formula & space group & theory & result \\
\hline
Ag$_3$RhBa$_4$ & R$\bar{3}$m, #166 & PET-MAD-S 1.6 (machine-learned potential) & bulk modulus B$_0$ 33 GPa \\
BiRuCeO & P4/nmm, #129 & PBEsol & volume per atom 19 Å^3/atom \\